Calculated properties

* Rb6AuO2I (space group #225): DFT (r2SCAN) D_calc 4.23 g/cm³, energy above the convex hull of competing phases 10 meV per atom, atomization energy per atom 2.54 eV/atom
* rock-salt CaO (space group #225): diffusion Monte Carlo on cohesion (with LDA's fixed nodes) DMC cohesive energy 5.53 eV/atom; vs experiment: cohesive energy = 5.5 eV per atom (from formation heats)
* L21 Ni2VGa: DFT (r2SCAN) D_calc 8.36 g/cm³, atomization energy per atom 4.51 eV/atom, total DOS at the Fermi energy 0.71 per eV per atom
* CaC3Cl2 (space group P-3m1): r2SCAN+rVV10 atomic volume 18.9 A^3/atom
* Li3CuB2 (space group #156): DFT (r2SCAN) E_f -0.03 eV/atom
* K2C3O4F6 (space group #12): PBE0 atomic volume 17.6 A^3/atom
* LiCd2FeTe4 (space group #6): r2SCAN+rVV10 atomic volume 31.5 A^3/atom
* CdBeCrF4 (space group #85): r2SCAN+U largest atomic magnetic moment 2.92 μ_B, μ_0M_s 0.00 T, energetic preference for ferromagnetism over the lowest-lying alternative ordering -95 meV per magnetic atom
* B4O5F2 (space group Pnma): DFT (r2SCAN) atomic volume 8.6 A^3/atom
* MgSc2Cl6 (space group Fdd2): DFT (r2SCAN) D_calc 2.58 g/cm³, energy above the convex hull of competing phases 68 meV per atom, atomization energy per atom 4.08 eV/atom
* AuBr (space group #67): r2SCAN+rVV10 D_calc 8.37 g/cm³, energy above the convex hull of competing phases 11 meV per atom, atomization energy per atom 2.75 eV/atom; vs experiment: AuBr (phase not stated): density = 7.9 g/cm³, cohesive energy = 494 kJ/mol (heats of formation)
* YB2C (space group #55): r2SCAN+rVV10 atomic volume 10.7 A^3/atom
* PHI2 (space group #2): hybrid DFT (HSE06) computed min. direct gap 2.69 eV
* Fe3Zn (space group #225): DFT (r2SCAN) largest atomic magnetic moment 2.89 μ_B, μ_0M_s 1.90 T, spin polarization ratio at the Fermi energy (absolute value) 18 %, energetic preference for ferromagnetism over the lowest-lying alternative ordering 123.7 meV per magnetic atom
* KF2 (space group I4/mmm): r2SCAN+rVV10 magnetic moment per atom 0.00 Bohr magnetons per atom
* O'3-NaNiO2 (space group #12): r2SCAN+rVV10 (remark: the magnetic order is undecided) magnetic moment per atom 0.25 Bohr magnetons per atom
* AsI3 (space group #148): r2SCAN+rVV10 E_latt 100.2 kJ/mol
* ScTiRe (space group I4mm): DFT (r2SCAN) magnetic moment per atom 0.00 Bohr magnetons per atom
* RaFeO3 (space group #186): r2SCAN+U largest atomic magnetic moment 3.82 μ_B, μ_0M_s 0.00 T, energetic preference for ferromagnetism over the lowest-lying alternative ordering -22 meV per magnetic atom
* Tl2Ag2HfSe4 (space group #132): r2SCAN+rVV10 magnetic moment per atom 0.00 Bohr magnetons per atom
* BaO2 (space group #194): DFT (r2SCAN) ε_elec from r2SCAN 2.92
* beta-RbSiH3: G0W0 with the Bethe-Salpeter equation (from r2SCAN) (remark: estimated for the indirect exciton, with the direct one at 3.63 eV) computed optical bandgap at the G0W0/BSE level 3.35 eV
* K2Tl2Al3F13 (space group #11): r2SCAN+rVV10 computed min. direct gap 4.64 eV
* CuAu3S2 (space group #2): DD-r2SCANH with spin-orbit coupling computed bandgap 2.25 eV
* K3Co4O8 (space group #81): r2SCAN+U D_calc 3.33 g/cm³
* VMn2H2 (space group #12): DFT (r2SCAN) largest atomic magnetic moment 3.20 μ_B, μ_0M_s 0.00 T, spin polarization ratio at the Fermi energy (absolute value) 0.0 %, energetic preference for ferromagnetism over the lowest-lying alternative ordering -200 meV per magnetic atom
* perovskite MgCoH3: r2SCAN linear response, Monte Carlo Néel temperature from linear-response theory 967 K
* Sr2Rh (space group #140): DFT (r2SCAN) computed bandgap 0.00 eV
* NaVCl3 (space group Pnma): r2SCAN+U D_calc 2.82 g/cm³, energy above the convex hull of competing phases 29 meV per atom
* HgTlSi7As (space group #160): r2SCAN+rVV10 bulk elastic modulus 44 GPa
* Sr3S2I2 (space group #166): hybrid DFT (HSE06) computed bandgap 3.56 eV
* CsRuO3 (space group #187): hybrid DFT (HSE06) HSE06 band gap 2.57 eV